AlN(10-10) with NH2 on every surface Al and H on every surface N, one per atom, reaction N-H* + N-Hf(NH2)3* → (N)2Hf(NH2)2* + NH3 (condensation; following N-H* + HfCl4 → N-HfCl3* + HCl and then N-HfCl3* + NH3 → N-HfCl2(NH2)* + HCl and then N-HfCl2(NH2)* + NH3 → N-HfCl(NH2)2* + HCl and then N-HfCl(NH2)2* + NH3 → N-Hf(NH2)3* + HCl; the grafted Hf is bonded to one NH and one NH2 of the surface), 0.93 nm² cell by rev-vdW-DF2//r²SCAN+rVV10 (remark: not checked against measurements; the path ends above the lowest product, and the step's own rise may be far lower) => max(E_j − E_i) over all states i and later states j of the reaction path, including the desorbed state 1.36 eV
Co/Pd(111) (single adatom, B step, triangular microfacet) by transition-state theory on PBEsol (remark: the same calculation in r2SCAN+rVV10 missed its lab check on barriers; the adatom is metastable, as it's lower once it enters or rearranges the surface; the prefactor is assumed, and may be tenfold off) => k_ex,down per path (T = 25 °C) 2.7e+10 s⁻¹, k_ex,down per path (T = 100 °C) 7e+10 s⁻¹
elementary step *SiH2Cl2 → *SiHCl2 + *H on Si-terminated C54-TiSi2(111) in the presence of 10.3 preadsorbed CH3 per nm², 1.36 nm² cell by harmonic transition-state theory on optB88-vdW//rev-vdW-DF2 (remark: the same calculation in rev-vdW-DF2 missed its lab check on clean surfaces' barriers; the layer has a lower arrangement that the search missed; the surface itself rearranges; counts from the reactant's rearranged layer; may include a further rebuilding of the surface; the barrier may be too low, as DFT didn't follow the whole path) => log10 of the reactive sticking probability at 300 °C, assuming no blocking by the layer -15.5
clean GaAs(110), band of the antisymmetric deformation of CH3 bonded to Si (mixed with the antisymmetric deformation of CH3 bonded to N; umbrella of CH3 bonded to N; 7 modes per cell) at the reacting site after the step SiMe3(NMe2) → SiMe3* + NMe2*, 1.4 nm² cell by r²SCAN+rVV10 (remark: not checked against measurements; the product may have lower forms) => infrared band strength per cell for out-of-plane polarisation 4.6 km/mol
dimerized Si(100) (2×1) with a single F chemisorbed on every dimer atom, one impact of a neutral 25 eV Ne atom, incident along the normal, aimed at a point 0.1 Å from the highest Si atom, on a line that passes 0.59 Å from F 1.5 Å above the top and 0.10 Å from Si at the top, slab at 0 K, depths below the host's highest atom, negative above it by r²SCAN molecular dynamics (remark: one trajectory, not a mean) => projectile depth at 32.2 fs -1.68 angstrom, projectile depth at 48 fs -1.51 angstrom, projectile depth at 81 fs -1.77 angstrom, projectile depth at 97.9 fs -2.00 angstrom, projectile depth at 119.4 fs -2.44 angstrom, projectile depth at 158.4 fs -3.54 angstrom
zinc-blende GaP [F-43m], Au on Ga's site, charge -1, spin 1/2, about Cs symmetry, nucleus: Au with 4 P at 2.40 to 2.42 Å, part of the defect, 2.42 Å from the atom with the most spin by PBEsol on HSE06 geometries => atomic spin population (Voronoi partitioning) 0.186 electrons
cubic Ni [No. 225], isolated [110] nanowire with a diameter of 0.87 nm, made, 14 atoms per repeat by RPBE on rescaled PBEsol geometries (remark: this method missed its lab check on elements' work functions) => WF 4.47 eV
reaction Ru(acac)3* + O* → Ru(CH3C(O)CHC(CH2)O)(acac)2* + OH* on Ru(10-15) precovered with 5.9 O per nm², 1.69 nm² cell, acac: acetylacetonate by harmonic transition-state theory on r²SCAN+rVV10//rev-vdW-DF2 (remark: the same calculation in rev-vdW-DF2 missed its lab check on clean surfaces' barriers; the layer rearranges into a higher form than its reference, and a lower one may exist; the search may have missed a lower arrangement of the layer; may be too fast, as any rise to the separated fragments isn't counted) => log10 of the site-normalized forward rate constant in s⁻¹ at unit coverages, 200 °C 2.4, log10 of the site-normalized forward rate constant in s⁻¹ at unit coverages, 300 °C 4.2, log10 of the site-normalized forward rate constant in s⁻¹ at unit coverages, 400 °C 5.4
tetragonal TaTiN2 [No. 141], Rh-for-Ta substitution (Rh(Ta)), an ordered alloy by optB86b-vdW on r²SCAN geometries (remark: not checked against measurements) => solution energy of Rh relative to bulk Rh and bulk Ta 3.36 eV
gas-phase ion-pair formation e⁻ + LaH(OEt)2 → LaH(OEt)⁺ + OEt⁻ + e⁻ by ωB97M-V//ωB97X-D3(BJ) (remark: not checked against measurements) => reaction threshold energy from thermochemistry at 0 K 8.27 eV
gaseous InCp3⁺, doublet, cation of: tris(cyclopentadienyl)indium by ωB97X-D3(BJ) => Hirshfeld charge of the indium atom 0.60 e, least positive Hirshfeld charge on one cyclopentadienyl ligand 0.01 e, most positive Hirshfeld charge on one cyclopentadienyl ligand 0.38 e, Hirshfeld spin population on the In atom 0.01, lowest Hirshfeld spin population on one cyclopentadienyl ligand -0.01, highest Hirshfeld spin population on one cyclopentadienyl ligand 0.97
uncovered (111) face of copper, C atom (in C2H5N; bonded to 3 H and N) of the adsorbed product of the step NMe2* → MeN=CH2* + H* (earlier: NMe2 is adsorbed alone), coverage 1.14 per nm² by r²SCAN ΔSCF on r²SCAN+rVV10 geometries (remark: its lab check passed, but had no case like this; the product may have lower forms) => C 1s binding energy (referenced to the Fermi level, calibrated to one measured line) 285.99 eV
cubic BN [No. 216], primary knock-on nitrogen atom, bonded to 4 B, 184-atom cell at 0 K, kicked about 3° off [111], 68° from pointing at a bonded neighbour, on a line that passes 0.2 Å from the B atom 4.7 Å ahead, one trajectory after a recoil of 32.6 eV by r²SCAN molecular dynamics => instantaneous KE of the primary recoil (t = 25.94 fs) 2.25 eV, instantaneous KE of the primary recoil (t = 40.53 fs) 0.13 eV, instantaneous KE of the primary recoil (t = 59.74 fs) 0.75 eV, instantaneous KE of the primary recoil (t = 87.04 fs) 0.04 eV, instantaneous KE of the primary recoil (t = 130.66 fs) 0.09 eV
formation of Si(ONH2)(SiH3)(OSiH3)2 and H2 from NH2OH and SiH(SiH3)(OSiH3)2 in aqueous solution, undissociated molecules at 1 mol/L in pure water, no explicit solvent by DLPNO-CCSD(T)/CBS//B3LYP-D4 plus ωB97M-V/SMD solvation (remark: checked against only a few measurements) => ΔG_rxn at 25 °C -82.1 kJ mol⁻¹
wurtzite GaN [P63mc], Cd on Ga's site next to S on N's site, charge +1, spin 1/2, about C1 symmetry, nucleus: Ga with 4 N at 1.93 to 1.95 Å, 1.95 Å from the atom with the most spin, the higher in isotropic coupling's size of 2 such by DD-PBE0 on HSE06 geometries (remark: the isotropic part lacks core polarization) => A_iso(⁶⁹Ga) -79.9 MHz, dipolar hyperfine coupling T(⁶⁹Ga) (A∥ = A_iso + 2T) 2.03 MHz
bare Rh(111), C atom (bonded to 3 H and Al, and to Rh of the surface) of intact adsorbed AlMe2(OiPr), coverage 1.01 per nm² by RPBE ΔSCF on r²SCAN+rVV10 geometries (remark: not checked against measurements; partly dissociated, with a bond stretched by over 18%; at best metastable, as a reacted form is lower) => core-level C 1s binding-energy shift (relative to C bonded to 3 H and Al in gaseous AlMe2(OiPr), 1.95 Å from its heavy neighbour, after adding the adsorbate-free surface's work function) -0.97 eV